{"formula": "LiMgLa2Au4Zn4", "sg": "C2/m", "xc": "DFT-HSE06", "energy of formation [eV/atom]": -0.58}
{"formula": "IrSnSe", "sg": "P2_1/c", "xc": "optB86b-vdW", "remark": "doubtful: it includes the strain energy of another functional's geometry", "energy of formation [eV/atom]": -0.42}
{"formula": "Sc5Sb4Se", "sg": "Immm", "xc": "DFT-HSE06", "remark": "doubtful: it includes the strain energy of another functional's geometry", "energy of formation [eV/atom]": -1.27}
{"formula": "Pt4Se5STe2", "sg": "P1", "xc": "MACE-MPA-0 (machine-learned potential)", "remark": "doubtful: it includes the strain energy of another functional's geometry", "energy of formation [eV/atom]": -0.35}
{"formula": "Sc3Pd12In", "sg": "P4/mmm", "xc": "DFT-HSE06", "energy of formation [eV/atom]": -0.94}
{"formula": "Cd2Hg2ZnS5", "sg": "Cm", "xc": "DFT-PBEsol", "energy of formation [eV/atom]": -0.47}
{"formula": "Ti4VAl", "sg": "Amm2", "xc": "DFT-r2SCAN", "energy of formation [eV/atom]": -0.12}
{"formula": "CaLa3InSnGe4", "sg": "Pm", "xc": "MS2", "remark": "doubtful: it includes the strain energy of another functional's geometry", "energy of formation [eV/atom]": -0.80}
{"formula": "Bi3AsSe3O4", "sg": "Amm2", "xc": "DFT-PBEsol", "energy of formation [eV/atom]": -0.83}
{"formula": "Au2Cu3", "sg": "I4/mmm", "xc": "DFT-r2SCAN", "energy of formation [eV/atom]": -0.04}
{"formula": "HfZr3Sn2S4Se8", "sg": "Cm", "xc": "r²SCAN+D3(BJ)", "energy of formation [eV/atom]": -1.26}
{"formula": "PtIBrCl", "sg": "C2", "xc": "DFT-PBEsol", "energy of formation [eV/atom]": -0.42}
{"formula": "Ti3In", "sg": "Pm-3m", "xc": "DFT-PBEsol", "energy of formation [eV/atom]": -0.17}
{"formula": "TiNb3Si2", "sg": "Fmm2", "xc": "PET-OMat-S (machine-learned potential)", "energy of formation [eV/atom]": -0.62}
{"formula": "Sc4Rh2AuCu", "sg": "R-3m", "xc": "DFT-PBEsol", "energy of formation [eV/atom]": -0.74}
{"formula": "Ir4Al3Sn3", "sg": "P2/m", "xc": "PET-OMat-S (machine-learned potential)", "energy of formation [eV/atom]": -0.45}
{"formula": "CaMgLa4Zn6", "sg": "I4/mmm", "xc": "DFT (LDA)", "energy of formation [eV/atom]": -0.23}
{"formula": "Pt2Cu3", "sg": "P42/m", "xc": "DFT-PBEsol", "energy of formation [eV/atom]": -0.10}
{"formula": "Pb2Ti3O8", "sg": "C2/m", "xc": "DFT-HSE06", "energy of formation [eV/atom]": -2.57}
{"formula": "Au3In3S3TeSe2", "sg": "Cm", "xc": "GAM", "remark": "doubtful: this method may have relaxed the cell to another structure than the given one", "energy of formation [eV/atom]": -0.17}
{"formula": "HgPbGe4Se4Te2", "sg": "Cm", "xc": "OFR2", "remark": "doubtful: it includes the strain energy of another functional's geometry", "energy of formation [eV/atom]": -0.18}
{"formula": "Ti3Te2Se2", "sg": "Pm", "xc": "DFT-PBEsol", "energy of formation [eV/atom]": -1.04}
{"formula": "BaYZn2Ge2", "sg": "P-3m1", "xc": "rev-vdW-DF2", "remark": "doubtful: it includes the strain energy of another functional's geometry", "energy of formation [eV/atom]": -0.59}
{"formula": "Hf2Ti3Si4", "sg": "P2_1/c", "xc": "DFT-r2SCAN", "energy of formation [eV/atom]": -0.92}
{"formula": "ordered Li4OBr1.5Cl0.5", "sg": "Amm2", "xc": "MACE-MPA-0 (machine-learned potential)", "energy of formation [eV/atom]": -1.81}
{"formula": "V5Co", "sg": "Cmmm", "xc": "DFT (LDA)", "remark": "doubtful: it includes the strain energy of another functional's geometry", "energy of formation [eV/atom]": -0.11}
{"formula": "MnPd4Cu4", "sg": "I4/mmm", "xc": "DFT-r2SCAN", "remark": "doubtful: it includes the strain energy of another functional's geometry", "energy of formation [eV/atom]": -0.19}
{"formula": "ordered CuIn0.5Al0.5SSe", "sg": "C2", "xc": "MACE-MPA-0 (machine-learned potential)", "energy of formation [eV/atom]": -0.59}
{"formula": "LaYRu2Si2", "sg": "P4mm", "xc": "SCAN", "remark": "doubtful: it includes the strain energy of another functional's geometry", "energy of formation [eV/atom]": -0.86}
{"formula": "Si2CGe", "sg": "Fmm2", "xc": "DFT-PBEsol", "energy of formation [eV/atom]": 0.36}
{"formula": "RbKAu2S2", "sg": "Amm2", "xc": "vdW-DF3-opt1", "remark": "doubtful: it includes the strain energy of another functional's geometry", "energy of formation [eV/atom]": -0.81}
{"formula": "RaPo3", "sg": "P4/mbm", "xc": "DFT-HSE06", "energy of formation [eV/atom]": -0.88}